Simulation summary

compound  space group  system  functional  net magnetization [μB/atom]
SnMoO4  I41md  -  HSE06 hybrid DFT  0.33
OsS2Cl12  C2/m  -  HISS  0.13
V2AlB2  Cmmm  lattice fixed to that of Mn2AlB2  GGA-PBEsol  0.09
BaAgCrTe3  P2_1/m  ferromagnetic order  MS1  0.50